According to LDA, a 2D form of tin disulfide (parallel-stacked bilayer, S on top of S) has an interlayer binding energy E_b of the two sheets of 0.083 J/m2.
According to SevenNet-l3i5+D3(BJ) (machine-learned potential), a 2D form of BiSbSe3 (double layer, interlayer rotation 180°, Se–Se eclipsed across the interface) has an interlayer binding energy E_b of the two sheets of 0.201 J/m2.
At the rev-vdW-DF2 level, a 2D form of indium monoselenide (two monolayers in the same orientation, selenium above indium) shows an interlayer binding energy E_b of the two sheets of 0.264 J/m2.
According to MACE-MPA-0+D3(BJ) (machine-learned potential), a 2D form of tin diselenide (bilayer, parallel stacking, Se above subsurface Se) has an interlayer binding energy E_b of the two sheets of 0.386 J/m2.